Relaxed structures from a DFT study of the step NH2* → NH* + H* (earlier: NH2 is adsorbed alone) on bare Mo(110)

They can include metastable forms, forms that only their symmetry keeps from distorting, and reference structures, such as a clean host or a free molecule. Many lattices were held, and may come from another functional. Learned potentials proposed many of the starting structures, and made any amorphous part.

A slab (2 H, 64 Mo and 1 N atoms), relaxed in r2SCAN+rVV10 with the first 32 atoms held:
67
Lattice="10.8912 0 0 -3.6304 10.2683 0 0 0 19" pbc="T T F"
Mo 0.908 1.284 4.75
Mo 3.63 1.284 4.75
Mo 6.353 1.284 4.75
Mo 9.076 1.284 4.75
Mo 0 3.851 4.75
Mo 2.723 3.851 4.75
Mo 5.446 3.851 4.75
Mo 8.168 3.851 4.75
Mo -0.908 6.418 4.75
Mo 1.815 6.418 4.75
Mo 4.538 6.418 4.75
Mo 7.261 6.418 4.75
Mo -1.815 8.985 4.75
Mo 0.908 8.985 4.75
Mo 3.63 8.985 4.75
Mo 6.353 8.985 4.75
Mo 0 0 6.973
Mo 2.723 0 6.973
Mo 5.446 0 6.973
Mo 8.168 0 6.973
Mo -0.908 2.567 6.973
Mo 1.815 2.567 6.973
Mo 4.538 2.567 6.973
Mo 7.261 2.567 6.973
Mo -1.815 5.134 6.973
Mo 0.908 5.134 6.973
Mo 3.63 5.134 6.973
Mo 6.353 5.134 6.973
Mo -2.723 7.701 6.973
Mo 0 7.701 6.973
Mo 2.723 7.701 6.973
Mo 5.446 7.701 6.973
Mo 0.891 1.286 9.196
Mo 3.619 1.297 9.215
Mo 6.346 1.295 9.2
Mo 9.074 1.286 9.203
Mo 0.007 3.839 9.2
Mo 2.734 3.837 9.215
Mo 5.462 3.848 9.196
Mo 8.17 3.848 9.203
Mo -0.91 6.417 9.2
Mo 1.811 6.418 9.189
Mo 4.537 6.417 9.209
Mo 7.262 6.418 9.206
Mo -1.814 8.985 9.209
Mo 0.912 8.984 9.189
Mo 3.632 8.986 9.201
Mo 6.352 8.984 9.206
Mo 8.164 0.003 11.32
Mo 10.88 0.008 11.326
Mo -0.88 2.561 11.324
Mo 7.233 2.573 11.324
Mo -1.811 5.131 11.32
Mo 0.913 5.141 11.315
Mo 6.365 5.125 11.326
Mo 3.642 5.186 11.282
Mo 0.013 7.688 11.321
Mo 2.71 7.714 11.321
Mo 5.463 7.707 11.327
Mo 8.152 7.695 11.327
Mo -0.92 10.216 11.282
Mo 1.81 10.261 11.315
Mo 4.541 2.524 11.421
Mo 1.812 2.61 11.42
N 3.176 2.567 13.112
H 3.227 1.748 13.713
H 3.125 3.385 13.713

A slab (2 H, 64 Mo and 1 N atoms), relaxed in rev-vdW-DF2 with the first 32 atoms held:
67
Lattice="10.8912 0 0 -3.6304 10.2683 0 0 0 19" pbc="T T F"
Mo 0.908 1.284 4.75
Mo 3.63 1.284 4.75
Mo 6.353 1.284 4.75
Mo 9.076 1.284 4.75
Mo 0 3.851 4.75
Mo 2.723 3.851 4.75
Mo 5.446 3.851 4.75
Mo 8.168 3.851 4.75
Mo -0.908 6.418 4.75
Mo 1.815 6.418 4.75
Mo 4.538 6.418 4.75
Mo 7.261 6.418 4.75
Mo -1.815 8.985 4.75
Mo 0.908 8.985 4.75
Mo 3.63 8.985 4.75
Mo 6.353 8.985 4.75
Mo 0 0 6.973
Mo 2.723 0 6.973
Mo 5.446 0 6.973
Mo 8.168 0 6.973
Mo -0.908 2.567 6.973
Mo 1.815 2.567 6.973
Mo 4.538 2.567 6.973
Mo 7.261 2.567 6.973
Mo -1.815 5.134 6.973
Mo 0.908 5.134 6.973
Mo 3.63 5.134 6.973
Mo 6.353 5.134 6.973
Mo -2.723 7.701 6.973
Mo 0 7.701 6.973
Mo 2.723 7.701 6.973
Mo 5.446 7.701 6.973
Mo 0.892 1.287 9.191
Mo 3.619 1.297 9.211
Mo 6.346 1.294 9.195
Mo 9.074 1.286 9.198
Mo 0.007 3.839 9.195
Mo 2.734 3.837 9.211
Mo 5.461 3.847 9.191
Mo 8.171 3.848 9.198
Mo -0.91 6.417 9.195
Mo 1.811 6.418 9.185
Mo 4.538 6.418 9.202
Mo 7.26 6.417 9.2
Mo -1.815 8.984 9.202
Mo 0.912 8.984 9.184
Mo 3.633 8.985 9.196
Mo 6.354 8.986 9.2
Mo 8.164 0.003 11.313
Mo 10.881 0.007 11.32
Mo -0.88 2.561 11.318
Mo 7.233 2.573 11.318
Mo -1.811 5.13 11.313
Mo 0.913 5.14 11.309
Mo 6.363 5.127 11.32
Mo 3.646 5.185 11.275
Mo 0.013 7.687 11.316
Mo 2.71 7.716 11.316
Mo 5.462 7.708 11.321
Mo 8.152 7.695 11.321
Mo -0.924 10.217 11.275
Mo 1.81 10.262 11.309
Mo 4.543 2.519 11.412
Mo 1.81 2.614 11.412
N 3.176 2.567 13.103
H 3.222 1.74 13.709
H 3.13 3.394 13.709

A slab (2 H, 64 Mo and 1 N atoms), relaxed in PBEsol with the first 32 atoms held:
67
Lattice="10.8912 0 0 -3.6304 10.2683 0 0 0 19" pbc="T T F"
Mo 0.908 1.284 4.75
Mo 3.63 1.284 4.75
Mo 6.353 1.284 4.75
Mo 9.076 1.284 4.75
Mo 0 3.851 4.75
Mo 2.723 3.851 4.75
Mo 5.446 3.851 4.75
Mo 8.168 3.851 4.75
Mo -0.908 6.418 4.75
Mo 1.815 6.418 4.75
Mo 4.538 6.418 4.75
Mo 7.261 6.418 4.75
Mo -1.815 8.985 4.75
Mo 0.908 8.985 4.75
Mo 3.63 8.985 4.75
Mo 6.353 8.985 4.75
Mo 0 0 6.973
Mo 2.723 0 6.973
Mo 5.446 0 6.973
Mo 8.168 0 6.973
Mo -0.908 2.567 6.973
Mo 1.815 2.567 6.973
Mo 4.538 2.567 6.973
Mo 7.261 2.567 6.973
Mo -1.815 5.134 6.973
Mo 0.908 5.134 6.973
Mo 3.63 5.134 6.973
Mo 6.353 5.134 6.973
Mo -2.723 7.701 6.973
Mo 0 7.701 6.973
Mo 2.723 7.701 6.973
Mo 5.446 7.701 6.973
Mo 0.892 1.286 9.168
Mo 3.618 1.296 9.186
Mo 6.346 1.294 9.173
Mo 9.074 1.286 9.175
Mo 0.007 3.84 9.172
Mo 2.735 3.838 9.186
Mo 5.461 3.848 9.168
Mo 8.17 3.848 9.175
Mo -0.91 6.416 9.172
Mo 1.812 6.418 9.162
Mo 4.539 6.419 9.179
Mo 7.261 6.416 9.177
Mo -1.816 8.984 9.179
Mo 0.911 8.984 9.162
Mo 3.633 8.986 9.172
Mo 6.353 8.986 9.177
Mo 3.645 5.185 11.224
Mo -0.923 10.217 11.224
Mo 8.163 0.003 11.259
Mo 10.879 0.007 11.266
Mo -0.88 2.562 11.264
Mo 7.232 2.572 11.264
Mo -1.81 5.131 11.259
Mo 0.914 5.141 11.256
Mo 6.365 5.127 11.267
Mo 0.013 7.687 11.261
Mo 2.71 7.716 11.261
Mo 5.462 7.707 11.266
Mo 8.153 7.695 11.266
Mo 1.809 10.261 11.256
Mo 4.539 2.52 11.355
Mo 1.813 2.614 11.354
N 3.176 2.566 13.024
H 3.227 1.738 13.628
H 3.125 3.395 13.628

A slab (2 H, 64 Mo and 1 N atoms), relaxed in r2SCAN+rVV10 with the first 32 atoms held:
67
Lattice="10.8912 0 0 -3.6304 10.2683 0 0 0 19" pbc="T T F"
Mo 0.908 1.284 4.75
Mo 3.63 1.284 4.75
Mo 6.353 1.284 4.75
Mo 9.076 1.284 4.75
Mo 0 3.851 4.75
Mo 2.723 3.851 4.75
Mo 5.446 3.851 4.75
Mo 8.168 3.851 4.75
Mo -0.908 6.418 4.75
Mo 1.815 6.418 4.75
Mo 4.538 6.418 4.75
Mo 7.261 6.418 4.75
Mo -1.815 8.985 4.75
Mo 0.908 8.985 4.75
Mo 3.63 8.985 4.75
Mo 6.353 8.985 4.75
Mo 0 0 6.973
Mo 2.723 0 6.973
Mo 5.446 0 6.973
Mo 8.168 0 6.973
Mo -0.908 2.567 6.973
Mo 1.815 2.567 6.973
Mo 4.538 2.567 6.973
Mo 7.261 2.567 6.973
Mo -1.815 5.134 6.973
Mo 0.908 5.134 6.973
Mo 3.63 5.134 6.973
Mo 6.353 5.134 6.973
Mo -2.723 7.701 6.973
Mo 0 7.701 6.973
Mo 2.723 7.701 6.973
Mo 5.446 7.701 6.973
Mo 0.905 1.262 9.171
Mo 3.618 1.286 9.212
Mo 6.349 1.286 9.206
Mo 9.078 1.282 9.203
Mo 0.009 3.84 9.214
Mo 2.716 3.855 9.212
Mo 5.439 3.861 9.212
Mo 8.174 3.853 9.197
Mo -0.905 6.416 9.195
Mo 1.828 6.413 9.214
Mo 4.557 6.427 9.171
Mo 7.265 6.418 9.202
Mo -1.814 8.98 9.202
Mo 0.907 8.978 9.197
Mo 3.632 8.983 9.203
Mo 6.354 8.984 9.199
Mo 0.02 0.002 11.322
Mo 2.704 0.032 11.323
Mo 7.269 2.562 11.347
Mo 9.977 2.555 11.313
Mo -1.799 5.113 11.315
Mo 6.316 5.141 11.323
Mo -2.713 7.694 11.322
Mo 0.026 7.693 11.315
Mo 2.732 7.712 11.313
Mo 5.451 7.681 11.322
Mo 4.582 10.237 11.315
Mo 1.823 10.262 11.347
Mo 1.816 2.535 11.388
Mo 4.584 2.534 11.352
Mo 3.66 5.144 11.389
Mo 0.862 5.166 11.386
H 5.847 1.642 12.487
N 2.279 4.164 12.618
H 2.341 4.12 13.634

A slab (2 H, 64 Mo and 1 N atoms), relaxed in rev-vdW-DF2 with the first 32 atoms held:
67
Lattice="10.8912 0 0 -3.6304 10.2683 0 0 0 19" pbc="T T F"
Mo 0.908 1.284 4.75
Mo 3.63 1.284 4.75
Mo 6.353 1.284 4.75
Mo 9.076 1.284 4.75
Mo 0 3.851 4.75
Mo 2.723 3.851 4.75
Mo 5.446 3.851 4.75
Mo 8.168 3.851 4.75
Mo -0.908 6.418 4.75
Mo 1.815 6.418 4.75
Mo 4.538 6.418 4.75
Mo 7.261 6.418 4.75
Mo -1.815 8.985 4.75
Mo 0.908 8.985 4.75
Mo 3.63 8.985 4.75
Mo 6.353 8.985 4.75
Mo 0 0 6.973
Mo 2.723 0 6.973
Mo 5.446 0 6.973
Mo 8.168 0 6.973
Mo -0.908 2.567 6.973
Mo 1.815 2.567 6.973
Mo 4.538 2.567 6.973
Mo 7.261 2.567 6.973
Mo -1.815 5.134 6.973
Mo 0.908 5.134 6.973
Mo 3.63 5.134 6.973
Mo 6.353 5.134 6.973
Mo -2.723 7.701 6.973
Mo 0 7.701 6.973
Mo 2.723 7.701 6.973
Mo 5.446 7.701 6.973
Mo 0.906 1.262 9.166
Mo 3.618 1.286 9.207
Mo 6.349 1.286 9.201
Mo 9.079 1.283 9.197
Mo 0.009 3.84 9.21
Mo 2.716 3.855 9.209
Mo 5.44 3.861 9.207
Mo 8.175 3.853 9.19
Mo -0.907 6.417 9.189
Mo 1.828 6.412 9.21
Mo 4.558 6.426 9.166
Mo 7.265 6.418 9.196
Mo -1.814 8.98 9.196
Mo 0.908 8.977 9.19
Mo 3.632 8.982 9.197
Mo 6.353 8.984 9.195
Mo 0.022 0.004 11.315
Mo 2.708 0.031 11.316
Mo 4.585 2.533 11.337
Mo 7.277 2.559 11.341
Mo 9.98 2.554 11.309
Mo -1.804 5.115 11.309
Mo 6.318 5.138 11.316
Mo -2.713 7.694 11.314
Mo 0.022 7.697 11.309
Mo 2.734 7.709 11.309
Mo 5.449 7.679 11.315
Mo 4.581 10.238 11.308
Mo 1.828 10.256 11.341
Mo 1.823 2.54 11.383
Mo 3.658 5.136 11.383
Mo 0.854 5.172 11.374
H 5.847 1.642 12.487
N 2.251 4.184 12.616
H 2.312 4.141 13.642

A slab (2 H, 64 Mo and 1 N atoms), relaxed in PBEsol with the first 32 atoms held:
67
Lattice="10.8912 0 0 -3.6304 10.2683 0 0 0 19" pbc="T T F"
Mo 0.908 1.284 4.75
Mo 3.63 1.284 4.75
Mo 6.353 1.284 4.75
Mo 9.076 1.284 4.75
Mo 0 3.851 4.75
Mo 2.723 3.851 4.75
Mo 5.446 3.851 4.75
Mo 8.168 3.851 4.75
Mo -0.908 6.418 4.75
Mo 1.815 6.418 4.75
Mo 4.538 6.418 4.75
Mo 7.261 6.418 4.75
Mo -1.815 8.985 4.75
Mo 0.908 8.985 4.75
Mo 3.63 8.985 4.75
Mo 6.353 8.985 4.75
Mo 0 0 6.973
Mo 2.723 0 6.973
Mo 5.446 0 6.973
Mo 8.168 0 6.973
Mo -0.908 2.567 6.973
Mo 1.815 2.567 6.973
Mo 4.538 2.567 6.973
Mo 7.261 2.567 6.973
Mo -1.815 5.134 6.973
Mo 0.908 5.134 6.973
Mo 3.63 5.134 6.973
Mo 6.353 5.134 6.973
Mo -2.723 7.701 6.973
Mo 0 7.701 6.973
Mo 2.723 7.701 6.973
Mo 5.446 7.701 6.973
Mo 0.906 1.262 9.143
Mo 4.558 6.426 9.143
Mo 3.617 1.285 9.184
Mo 6.35 1.286 9.176
Mo 9.079 1.282 9.175
Mo 0.009 3.838 9.186
Mo 2.717 3.854 9.184
Mo 5.44 3.862 9.184
Mo 8.175 3.854 9.167
Mo -0.907 6.417 9.166
Mo 1.83 6.413 9.186
Mo 7.265 6.418 9.174
Mo -1.814 8.98 9.174
Mo 0.907 8.977 9.167
Mo 3.633 8.982 9.175
Mo 6.353 8.985 9.173
Mo 0.022 0.005 11.261
Mo 2.708 0.033 11.263
Mo 1.825 2.546 11.331
Mo 4.586 2.532 11.284
Mo 7.276 2.559 11.286
Mo 9.978 2.553 11.257
Mo -1.803 5.115 11.254
Mo 3.653 5.131 11.332
Mo 6.317 5.137 11.264
Mo 0.859 5.168 11.32
Mo -2.714 7.694 11.26
Mo 0.022 7.696 11.254
Mo 2.734 7.711 11.257
Mo 5.448 7.678 11.261
Mo 4.579 10.239 11.256
Mo 1.828 10.257 11.286
H 5.856 1.635 12.403
N 2.246 4.188 12.549
H 2.31 4.142 13.574
